Calculated properties

| formula | symmetry | case | method | remark | work function Φ [eV] |
|---|---|---|---|---|---|
| ZrVGe | I4/mmm | (001) surface, 14.4 Å film | mBEEF | - | 3.00 |
| Sr₃Au₂Ge₂ | C2/m, #12 | (001) slab, film 7.2 angstroms in thickness | r²SCAN | - | 2.86 |
| Mg₆Ir₂Ag | P3̄m1, #164 | (101̄0) slab, film 7.9 angstroms in thickness | r²SCAN | - | 3.83 |
| TaNiCu | P6̄m2, #187 | (112̄0) slab, film 10.3 angstroms in thickness | HSE06 | doubtful | 4.67 |
| MgAgF4 | P21/c | (001) surface, 8.1 Å film | TASK | - | 6.86 |
| Zr₅Se₄ | I4/m, #87 | (110) slab, film 14.6 angstroms in thickness | r²SCAN | - | 3.42 |
| Pd₃S₂ | R32, #155 | (101̄1) slab, film 4.4 angstroms in thickness | HSE06 | doubtful | 5.00 |
| ordered Zr₂.₅Ti₀.₅Zn₂ | P4/mmm, #123 | (110) slab, film 6.9 angstroms in thickness | r²SCAN | - | 4.06 |
| Nb₂Au | P4/nmm, #129 | (100) slab, film 5.0 angstroms in thickness | LDA | - | 3.71 |
| Sn3AsTe2 | - | (110) film, about 12 Å thick (on the ordered crystal's own axes), with Hf for the outermost Sn | GGA-PBEsol | - | 3.88 |
| WNi₂Cu | P4/mmm, #123 | (110) slab, film 7.5 angstroms in thickness | WC | - | 4.76 |
| TiNb₂Ru₃ | P4/mmm, #123 | (101) slab, film 11.6 angstroms in thickness | HSE06 | - | 4.11 |
| IrCo₂Cu₂Al₅ | C2/m, #12 | (010) slab, film 8.0 angstroms in thickness | HSE06 | - | 4.66 |
| TiFe₂Rh | F4̄3m, #216 | (110) slab, film 8.3 angstroms in thickness | WC | doubtful | 4.59 |
| Pt₂Ag | - | (112̄0) slab, around 12 Å thick, {110} surface in the parent cubic setting, substitutional Au on the outermost Ag sites | rev-vdW-DF2 | - | 5.50 |
| V₂NAs | P6₃/mmc, #194 | (112̄0) slab, film 7.6 angstroms in thickness | LDA | - | 4.85 |
| PdNiSn₄ | P2₁/c, #14 | (001) slab, film 10.2 angstroms in thickness | r²SCAN | - | 4.26 |
| Ta2MoGa | P4/mmm | (110) surface, 4.7 Å film | r2SCAN+SOC | - | 4.91 |
| Ca₅Au₂ | C2/c, #15 | (001) slab, film 3.8 angstroms in thickness | GGA-PBEsol | - | 2.71 |
| Ba₂Sr₇ | - | (101̄1) slab, around 10 Å thick, {811} surface in the parent cubic setting, substitutional Y on the outermost Sr sites | HISS | - | 2.61 |
| Ti₄FeRh | P4/mmm, #123 | (110) slab, film 6.4 angstroms in thickness | r²SCAN | - | 4.14 |
| C1b NiMnSb | - | (110) slab, film 8.2 angstroms in thickness | LDA | - | 4.39 |
| CoTi₂S₄ | C2/m, #12 | (010) slab, film 6.6 angstroms in thickness | vdW-DF3-opt1 | - | 5.03 |
| RuPt | R3̄m, #166 | (101̄1) slab, film 9.3 angstroms in thickness | r²SCAN | - | 5.27 |
| Zr₂ZnAl | I4/mmm, #139 | (100) slab, film 8.6 angstroms in thickness | LDA | - | 3.49 |
| TaWSe₄ | Pmma, #51 | two-dimensional structure, 1 layer thick | HSE06 | - | 5.49 |
| V₅Cr₄ | I4/mmm, #139 | (110) slab, film 12.3 angstroms in thickness | GGA-PBEsol | - | 4.90 |
| Sc₆SiSe₅ | C2/m, #12 | (010) slab, film 5.7 angstroms in thickness | HSE06 | - | 2.88 |
| Au₂Ag | I4/mmm, #139 | (001) slab, film 12.3 angstroms in thickness | GGA-PBEsol | - | 5.10 |
| FrRhF₆ | R3̄, #148 | (112̄0) slab, film 12.0 angstroms in thickness | GGA-PBEsol | - | 7.33 |
| CuAl2AsSe2 | I-4m2 | (100) surface, 5.9 Å film | vdW-DF2 | doubtful | 5.00 |
| Cu5Al | - | (10-10) film, about 8 Å thick ({11-20} on the underlying hexagonal axes), with Ag for the outermost Cu | r²SCAN | - | 4.15 |